Simulation summary

formula	symmetry	system	functional	remark	result
ZnHgSSe	P3m1	-3% biaxial strain in the (10-10) plane	rVV10+U	doubtful: the gap is so narrow that the bands may be crossed or inverted	calculated energy band gap 0.13 eV
Co4Zn3Sn	I4/mmm	on the lattice of Rh4Zn3Sn	HSE06	-	electronic density of states near the Fermi level (within about 0.2 eV) 0.318 states/eV per atom